Q: What does rev-vdW-DF2//r2SCAN+rVV10 give for AlCl3 adsorbed on chlorinated m-HfO2(-111) (2.3 nm⁻² terminal Cl, 6.9 nm⁻² bridging Cl) (molecular adsorbate, areal density 0.76 nm⁻²) (remark: not checked against measurements)?
A: The adsorption energy with respect to 1/2 Al2Cl6(g) is -0.25 eV.

Task: estimate the PBEsol at r2SCAN's lattice result for a defect pair of substitutional N and interstitial H in c-elemental silicon (charge 0, C3v symmetry, local vibrational mode: the 3rd highest of 3, a bend or wag of H across its bond to Si, 2-fold degenerate).
Answer: harmonic wavenumber for a supercell of 64 lattice sites with single-k-point sampling 576 cm-1

Q: What does B3LYP-D4/C-PCM give for the aqueous cleavage of the Si-O bond of Si(OSi(OH)3)2(OH)-OSi(OH)3 (a cluster model of SiO2) by water (3 additional explicit water molecules, pure water, associative mechanism) (remark: this method missed its lab check)?
A: The Gibbs free energy increase at 25 °C between the two points that define the ωB97M-V barrier is 78.1 kJ/mol.

Task: estimate the rev-vdW-DF2 result for OH-covered Si-terminated CoSi2(111) (supercell area of 1.12 nm²) (remark: not checked against measurements; lies above a mixture of thinner and denser layers in rev-vdW-DF2).
Answer: average formation energy per adsorbate at a coverage of 3.6 nm⁻², relative to gas-phase H2O and H2 -0.90 eV

Task: estimate the DD-PBE0 result for N on O's site in amorphous Ga-Zn oxide (Ga:Zn = 2:1) (at an O site originally bonded to Ga at 1.94 Å, Zn at 1.97 Å, Zn at 1.98 Å, Ga at 2.13 Å) (remark: a learned potential made the glass; not checked against measurements, and a related check on crystals missed; a single hole may be bound too weakly; one site in one model).
Answer: (+1/0) defect level below the bottom of the conduction band 2.35 eV, (0/−1) defect level below the bottom of the conduction band 2.65 eV, (+1/0) defect level above the top of the valence band 2.08 eV and (0/−1) defect level above the top of the valence band 1.78 eV

Q: What does HISS give for near-interface regular oxygen atom, a-Al2O3 on a-InGaZnO4 (2.4 Å into the amorphous InGaZnO4 from interface 1, total charge +1, reaction: O-H → H on another O, sought towards the channel's middle) (remark: one path at one site in one model; may include a change elsewhere in the stack; not checked against measurements)?
A: The E_TS − E_IS is 0.26 eV.

Task: estimate the ωB97M(2)//PBE0-D3(BJ) result for the gas-phase reaction Mo(PF3)3 → Mo(PF3)2 + PF3 (remark: this method missed its lab check; a ground state's spin is unsure).
Answer: BDE at 298 K 270.0 kJ/mol

Q: What does HSE06 ΔSCF on r2SCAN geometries give for interstitial Ag in β-Si3N4 (P63/m) (charge +1, atom: Ag with 9 N at 2.39 to 2.82 Å and 5 Si at 2.75 to 3.08 Å, part of the defect) (remark: such values missed their lab check, which had only other elements)?
A: The Ag 3d core-level shift with respect to Ag_Si in the -3 charge state is 4.60 eV.

Task: estimate the rev-vdW-DF2//r2SCAN+rVV10 result for SiH3(NiPr2)/a-SiO2 (dried surface, strained exposed Si, 1.4 free OH nm⁻²) (molecular adsorbate, areal density 0.69 nm⁻²) (remark: the same calculation in r2SCAN+rVV10 missed its lab check; one small patch, and a learned potential made the glass; the surface is metastable, as it has a lower form; at best metastable, as a reacted form is lower in r2SCAN+rVV10).
Answer: adsorbate binding energy E_b (more negative = stronger binding) -1.39 eV

Task: estimate the ωB97M-V//ωB97X-D3(BJ) result for the gas-phase dissociation Ta(CF3)Cl4⁻ → Ta(CF3)Cl3 + Cl⁻ (remark: not checked against measurements).
Answer: energy change on dissociation at 0 K 2.97 eV

Q: What does r²SCAN give for an O atom (bonded to 3 Ga; 2.72 Å from the defect) at an O vacancy (charge +2; the missing O was bonded to 1 In and 2 Ga; nearest metals In at 2.1 Å, Ga at 2.6 Å, Ga at 2.7 Å, Ga at 2.8 Å and Zn at 3.0 Å) in amorphous InGaZnO4 (remark: such values missed their lab check; a learned potential made the glass; includes a lasting rearrangement of the glass)?
A: The oxygen-17 quadrupolar coupling C_Q is 4.77 MHz and the electric-field-gradient (EFG) asymmetry η is 0.80.

Task: estimate the r2SCAN+rVV10 result for KNbO3 perovskite ((001) film at +3% biaxial strain, space group Amm2) (remark: not checked against measurements).
Answer: average K bond length 2.853 Å, shortest K bond length 2.721 Å, K-site ECoN 11.6, maximum displacement of potassium atoms from their ideal sites 0.16 Å, average Nb bond length 1.942 Å and shortest Nb bond length 1.861 Å

Q: What does HSE06 give for interstitial H near the interface of amorphous ZrO2 on amorphous Al2O3 (5.8 Å into the amorphous ZrO2 from interface 2, bonded to 1 O at charge +1, bonded to 2 Zr at charge -1) (remark: one site in one model; a metastable level; the glass itself may hold the carrier; the H stays a proton, with its electrons on the stack's own atoms; this method missed its lab check)?
A: The E(+1/0) − E_V, with E_V of amorphous ZrO2 is 4.61 eV, the CTL (+1/0) depth below the a-ZrO2 CBM is 0.46 eV, the E(+1/0) − E_V, with E_V of amorphous Al2O3 is 4.24 eV and the CTL (+1/0) depth below the a-Al2O3 CBM is 1.20 eV.

Task: estimate the harmonic transition-state theory on RPBE//rev-vdW-DF2 result for the Mo(NH)I2(a) + H(a) → Mo(NH)I(a) + HI(a) step on a β-Mo2N(001) slab with both Mo and N in the terminating layer (remark: the program warned about an electronic state; only an estimate, as no saddle converged).
Answer: log10 of the site-normalized forward rate constant in s⁻¹ at unit coverages, 200 °C -11.3, log10 of the site-normalized forward rate constant in s⁻¹ at unit coverages, 300 °C -7.0, log10 of the site-normalized forward rate constant in s⁻¹ at unit coverages, 400 °C -4.0 and log10 of the site-normalized backward rate constant in s⁻¹ at unit coverages, 300 °C 7.0

Q: What does optB86b-vdW on r2SCAN geometries give for vacancy-mediated Mo diffusion in titanium diboride (P6/mmm, hexagonal) (occupying the Ti lattice site, associated with a missing Ti atom) (remark: the same calculation in r2SCAN missed its lab check; may not be converged with the cell's size)?
A: The activation energy of diffusion at a fixed vacancy concentration is 6.68 eV.

Task: estimate the BEEF-vdW on rescaled rev-vdW-DF2 geometries result for a single Sn_Si defect 3.0 Å beneath the Si-terminated NiSi2(111) surface (remark: the same calculation in rev-vdW-DF2 missed its lab check on pure metals).
Answer: Sn-for-Si substitution energy vs. α-Sn(s) and Si(s) 1.21 eV and segregation energy relative to the equivalent site 4.6 Å below the surface (negative if this site is favored) -0.05 eV

Task: estimate the r2SCAN+rVV10 result for wurtzite Al0.75Sc0.25N with La on 8.33% of the cation sites ((0001) film at +1% biaxial strain, one quasi-random Al32Sc12La4N48 cell, uniform polarization reversal through the layered hexagonal structure).
Answer: mean distance moved by the anions relative to the cations 1.048 Å and average dynamical charge per anion along the switching path -3.02 e

Q: What does r²SCAN give for chlorine trapped by the aluminum vacancy in ScAl (Pm-3m, cubic) (chlorine with 1 Al and 4 Sc in its coordination shell)?
A: The ħω_min of the three Cl normal modes (frozen host) is 22 meV, the energy quantum of the second-highest of the three localised chlorine vibrations with the host held fixed is 37 meV and the highest vibrational mode energy ħω of Cl (host atoms fixed) is 37 meV.

Task: estimate the ωB97X-D3(BJ) result for the gas-phase reaction MoOCl4 + B(OH)(OSiH3)2 → MoO(OB(OSiH3)2)Cl3 + HCl (second reactant: a molecular model of boron's hydroxyl; surface modeled: silica).
Answer: Δ‡S at 298 K and 1 bar (singlet PES, referenced to separated reactants) -175.7 J/(mol K) and zero-point energy correction to the activation enthalpy from separated reactants (singlet pathway) -11.8 kJ/mol

Task: estimate the HSE06 on r2SCAN geometries result for the F-43m phase of SiGe with Bi-for-Ge substitution at 6.25% of the Ge positions (doping level 1.5×10²¹ cm⁻³) (neutral dopants arranged periodically in an ordered alloy, fixed undoped r2SCAN cell, without spin-orbit interaction) (remark: this method missed its lab check; the Fermi level is uncertain; the sampled k-points may miss some valleys).
Answer: E_F − E_V 1.325 eV

Q: What does r2SCAN+rVV10 give for the etch step CH3F(g) → CH2 (on 3 W) + F (on 1 W) + H (on 3 W) (CH3F breaking its C-F bond) on bare WC(0001), ending in W (0.88 nm² supercell)?
A: The ZPE correction to the adsorption energy before reaction is 0.04 eV and the ZPVE correction to ΔE_rxn (product relative to separated reactants) is -0.22 eV.

Q: What does r²SCAN give for slip along [0001] on the (01-10) plane of vanadium disilicide (P6222, hexagonal) (cut between adjacent atomic planes with a spacing of 0.64 Å)?
A: The modulus of the Burgers vector for this slip is 6.328 Å.

Task: estimate the transition-state theory on ωB97M-V//r2SCAN+rVV10 result for the reaction Si3H8(g) + H* → SiH3* + Si2H6(g) (exchange with a surface group; the molecule's Si atom gives one of its own H atoms to the leaving group, and takes the surface's) at a surface Ge atom next to Si on Si(001)-(2×1):H (2.36 nm² supercell) (remark: not checked against measurements).
Answer: log rate (base 10, s⁻¹ per free site) with the gas at 1 Torr as the initial state, at 400 °C -8.8, log rate (base 10, s⁻¹ per free site) with the gas at 1 Torr as the initial state, at 600 °C -6.5, log rate (base 10, s⁻¹ per free site) with the gas at 1 Torr as the initial state, at 800 °C -5.0, log rate (base 10, s⁻¹ per free site) with the gas at 1 Torr as the initial state, at 1000 °C -3.9, common logarithm of the rate constant in s⁻¹ for the adsorbed reactant to cross the barrier at 400 °C -0.8 and common logarithm of the rate constant in s⁻¹ for the adsorbed reactant to cross the barrier at 600 °C 2.2

Q: What does ωB97M-V/SMD//B3LYP-D4 with 12 explicit outer waters give for the half-reaction [Ru(C2O4)(H2O)4]⁺(aq) + e⁻ → [Ru(C2O4)(H2O)4](aq) (ligand, in any protonation state: oxalate) (remark: the method's mean absolute error on like measurements is 0.19 V)?
A: The standard reduction potential vs. SHE is -0.03 V.

Q: What does transition-state theory on rev-vdW-DF2//r2SCAN+rVV10 give for the reaction C2H6ClOSi* + H* → C2H7ClOSi at a full inhibitor layer of dichlorodimethylsilane (bound by SiMe2Cl2 + H* → SiC2H6Cl* + HCl; 3.6 per nm²) on amorphous Al2O3 with 7.2 OH per nm² (1.11 nm² cell) (remark: r2SCAN+rVV10 missed its lab check on layers' densities and losses; one patch of a glass that a learned potential made; the slab has a lower form)?
A: The E_a(forward, 250 °C) in the Arrhenius rate law is 0.49 eV, the 250 °C rate constant in the forward direction, as log10(k/s⁻¹) is 8.0 and the log10(k_rev/s⁻¹) at 250 °C is 12.3.

Task: estimate the ωB97M-V//ωB97X-D3(BJ) result for gaseous CoH2⁺ (rearranged, cation of: cobalt dihydride).
Answer: spin multiplicity of the lowest electronic state 3

Task: estimate the HSE06 on r2SCAN geometries result for an O atom (bonded to 1 In and 3 Zn; 3.02 Å from the defect) at an O vacancy (charge 0; the missing O was bonded to 1 In, 1 Ga and 2 Zn; nearest metals Ga at 1.7 Å, In at 1.9 Å, Zn at 2.4 Å, Zn at 2.9 Å and Zn at 2.9 Å) in amorphous In-Ga-Zn oxide (In:Ga:Zn = 3:1:2) (remark: such values missed their lab check; a learned potential made the glass; includes a lasting rearrangement of the glass).
Answer: oxygen-17 quadrupolar coupling C_Q 4.78 MHz

Q: What does transition-state theory on r2SCAN+rVV10 with PBEsol's prefactor give for a single Rh adatom at an A step (with a square microfacet), with Bi in every second site of its edge, of Rh(111) (remark: this method missed its lab check on barriers; the adatom is metastable, as it's lower once it enters or rearranges the surface; the slab's magnetism may be an artefact; the added element's arrangement is assumed)?
A: The hopping rate per path along the step edge, at its foot, at 25 °C is 120 s⁻¹, the hopping rate per path along the step edge, at its foot, at 100 °C is 15000 s⁻¹, the hopping rate per path along the step edge, at its foot, at 250 °C is 3.9e+06 s⁻¹ and the hopping rate per path along the step edge, at its foot, at 400 °C is 8.5e+07 s⁻¹.

Task: estimate the optB88-vdW//rev-vdW-DF2 result for the reaction AlCpI2* → AlI2* + (Cp)* on Al-terminated θ-CuAl2(001) (remark: the same calculation in rev-vdW-DF2 missed its lab check).
Answer: transition-state energy referenced to the vapor-phase reactant -1.82 eV

Q: What does RPBE//r2SCAN+rVV10 give for a neutral Si atom on Al's site in pristine (11-20) facet of AlN (cell area 1.07 nm²) (remark: r2SCAN+rVV10 missed its lab check; the reference has a trapped carrier, so it depends on that one's depth)?
A: The segregation energy from the fifth atomic layer to the top atomic layer (negative if favourable) is -1.37 eV, the segregation energy from the fifth atomic layer to the second atomic layer (negative if favourable) is -0.74 eV and the segregation energy from the fifth atomic layer to the third atomic layer (negative if favourable) is -0.46 eV.

Task: estimate the ωB97X-D3(BJ) result for the pre-reaction complex of the gas-phase reaction HF + Si(OCH3)(OSiH3)3 → CH3OH + SiF(OSiH3)3 (singlet; second reactant: a molecular model of a methoxy group; surface modeled: silica).
Answer: Si–F distance (bond formed in the reaction) 3.55 Å and Mayer bond order of the new Si–F bond made by the reaction 0.03

Task: estimate the r2SCAN+rVV10 result for N2H4 adsorbate on the (110) face of chlorinated rutile TiO2, 2.6 terminal Cl/nm² and 2.6 bridging Cl/nm² (molecular adsorbate, areal density 0.87 nm⁻²).
Answer: closest bonding distance of adsorbate N to surface Ti 2.31 Å, d_min(H···O) for N-H···O hydrogen bonds donated by the adsorbate 2.26 Å, largest change in N–N bond distance upon adsorption 0.022 Å and largest change in d(N–H) from the free to the adsorbed molecule 0.008 Å